First-principles data

an adatom of N on free-standing monolayer 1T-PtS2 / HSE (remark: the same atoms are lower as another defect; such sites, shapes and spins missed their lab check) / Bader charge of the N atom (charge 0) -1.04 e / net spin moment (charge -1) 0.0 μB / distance from the N atom to its nearest neighbour, S (charge -1) 1.60 Å / Bader charge of the N atom (charge -1) -1.18 e
a-GaZnO (Ga:Zn = 1:2), O atom (bonded to 1 Ga and 2 Zn; 1.84 Å from the defect) at interstitial H (charge +1; as a hydroxyl; nearest metals Zn at 2.4 Å, Zn at 2.4 Å, Zn at 2.4 Å, Ga at 2.6 Å and Zn at 2.8 Å) / LAK on r2SCAN geometries (remark: such values missed their lab check; a learned potential made the glass; includes a lasting rearrangement of the glass; the sign means little, as η is near 1) / quadrupole coupling C_Q of ¹⁷O -2.09 MHz
GaAs in F-43m, Se_As at the Ga-core Lomer edge dislocation, Burgers vector 1/2⟨110⟩, line along ⟨110⟩, glide plane (001), core structure: 5/7 ring, one defect per 16.0 Å of line / r²SCAN (remark: this method missed its lab check in Si; includes the potential of a charged line, which depends on the cell; the crystal between the cell's cores is strongly sheared) / binding energy to the dislocation (positive if they attract, Fermi level 0.24 eV above the valence band) 0.83 eV / binding energy to the dislocation (positive if they attract, Fermi level 0.37 eV above the valence band) 0.83 eV
amorphous In-Ga-Zn oxide (In:Ga:Zn = 2:3:1), O atom (bonded to 2 Ga and 1 Zn at 1.84 to 1.95 Å), defect-free, quenched sample 3 / r²SCAN (remark: such values missed their lab check; a learned potential made the glass) / quadrupole coupling C_Q of ¹⁷O 4.87 MHz / field-gradient asymmetry η 0.60
CH2CHNH2 adsorbed on Co/Si-terminated CoSi2(110) / rev-vdW-DF2 / shortest bond from adsorbate C to surface Si 1.93 Å / shortest bond from adsorbate N to surface Co 2.08 Å / C-H bond length within the adsorbate 1.10 Å / C-C bond length within the adsorbate 1.53 Å / C-N bond length within the adsorbate 1.51 Å / longest N-H bond length within the adsorbate 1.03 Å
one Mn atom on free-standing pristine monolayer WSe2 in the 1H phase, under 4% biaxial tension, at the top of the penetration barrier / r2SCAN+rVV10 / deformation energy of the sheet 2.79 eV
sphalerite-structure Al0.75Sc0.25N:(Ca,Ti) with 8.33 at.% Ca and 8.33 at.% Ti relative to all cations, relaxed lattice parameters and positions (zero stress), one Al28Sc12Ti4Ca4N48 SQS, no configurational averaging / r2SCAN+rVV10 / volume per cation site 23.99 Å³
amorphous In-Ga-Zn oxide (In:Ga:Zn = 1:4:1), Ga atom (bonded to 5 O at 1.85 to 2.26 Å), defect-free, quenched sample 3 / r²SCAN (remark: such values missed their lab check; a learned potential made the glass) / quadrupole coupling C_Q of ⁷¹Ga -17.8 MHz / field-gradient asymmetry η 0.41
Ge-H cleavage reaction between the HF2⁻ anion and SiGe in aqueous media (cluster model: Ge(GeH3)(SiH3)2-H), with 3 extra water molecules treated explicitly, 1 mol L⁻¹ etchant, direct pathway involving no adduct / LC-ωPBE-D3(BJ)/SMD//B3LYP-D4 (remark: this method missed its lab check; the change with temperature is unreliable; ωB97M-V's barriers for Ge and SiGe are far above those from measured etch rates) / log10 of the Eyring rate per bond in s⁻¹ (80 °C, 1 mol/L of etchant) -10.1
amorphous indium gallium zinc oxide with an atomic ratio of In:Ga:Zn = 2:1:2, O atom (neighbours Ga at 1.88 Å (which has 4 O), In at 2.06 Å (5 O), In at 2.30 Å (6 O); 2.24 Å from the defect) at an O vacancy (charge +2; the missing O was bonded to 2 In and 1 Ga; nearest metals Ga at 2.0 Å, In at 2.2 Å, In at 2.5 Å, Ga at 3.3 Å and Zn at 3.6 Å) / r²SCAN (remark: not checked against measurements; a learned potential made the glass; includes a lasting rearrangement of the glass; without the cell's charged background, about 0.2 eV higher per unit of positive charge; with the core hole its sign may differ) / initial-state O 1s binding-energy shift (relative to its element's mean in the defect-free film) 0.44 eV / initial-state O 1s binding-energy shift (relative to the same atom without the defect) 0.75 eV
baddeleyite (ZrO2), defect pair of O-site C and Zr-site Al (CO–AlZr), q = 0, S = 1/2, 3-fold coordinated O site with a mean Zr–O distance of 2.09 Å, approximate C1 symmetry / PBEsol on HSE06 geometries (remark: this charge is never the stable one) / net spin on all the Al atoms 0.01 electrons / net spin on all the C atoms 0.66 electrons / net spin on all the O atoms 0.24 electrons / net spin on all the Zr atoms 0.09 electrons
AlN, layered hexagonal, buckling suppressed by constraint, cation-site dopants Sr (4.17%) and Zr (4.17%), relaxed lattice parameters and positions (zero stress), one Al44Sr2Zr2N48 SQS, no configurational averaging / r2SCAN+rVV10 / volume per cation site 20.59 Å³ / c/a ratio 1.269